First-principles data

| compound | case | functional | remark | log10 of the ratio of the uptake rate on Mo(110) to that on Si₃N₄ at 150 °C | log10 of the ratio of the uptake rate on Mo(110) to that on Si₃N₄ at 250 °C | log10 of the ratio of the uptake rate on Mo(110) to that on Si₃N₄ at 350 °C |
|---|---|---|---|---|---|---|
| adsorbate-free Mo(110) against non-crystalline Si₃N₄ with 4.3 NH₂ and 4.3 NH per square nanometre | initial uptake of Mo(CO)6 after the inhibitor benzenethiol (100 Pa; a full layer wherever it stays), precursor at 10 Pa | transition-state theory on rev-vdW-DF2//r2SCAN+rVV10 (no better than guessing on published processes) | this method missed its lab check on sticking probabilities; first steps on ideal surfaces, not a film's selectivity; one patch of a glass that a learned potential made; the slab has a lower form; this approach missed its lab check on selectivity; uptake on Mo(110) may be too high | 4.1 | 2.7 | 1.7 |